Calculated properties

Q: What does ωB97M-V/SMD//B3LYP-D4 give for the aqueous cleavage of the Si-Ge bond of SiH3-GeH3 (a cluster model of SiGe) by F⁻ (3 further explicit waters, etchant at 1 mol/L, associative path) (remark: this method missed its lab check)?
A: The electronic energy of the product complex relative to the isolated reactants is -78.5 kJ/mol.

Task: estimate the ωB97M-V/SMD//B3LYP-D4 result for the aqueous cleavage of the Sn-O bond of Sn(OH)3-OZn(OH)(H2O)2 (a cluster model of an oxide of In, Ga, Zn or Sn, such as IGZO or ITO) by HF (extra explicit waters: 3, etchant: 1 M, path: new group binds to the metal first) (remark: this method missed its lab check; includes the metal's uptake of water; the metal may hold too few waters; forms with a further bridge, which can be much lower, were left out).
Answer: electronic energy of the product complex relative to the isolated reactants -153.9 kJ/mol

Q: What does ωB97M-V/SMD//B3LYP-D4 give for the aqueous cleavage of the Si-H bond of Si(OSiH3)3-H (a cluster model of silicon's native oxide) by HF2⁻ (3 further explicit waters, etchant at 1 mol/L, associative path) (remark: this method missed its lab check)?
A: The electronic energy of the product complex relative to the isolated reactants is -137.4 kJ/mol.

Task: estimate the ωB97M-V/SMD//B3LYP-D4 result for OH⁻-induced splitting of Si(NH2)3-N(CH3)2 (SiCN model cluster) at its Si–N bond under aqueous conditions (explicit solvation by 3 further H2O, 1 mol dm⁻³ etchant, by an associative mechanism) (remark: this method missed its lab check).
Answer: electronic energy of the product complex relative to the isolated reactants -114.0 kJ/mol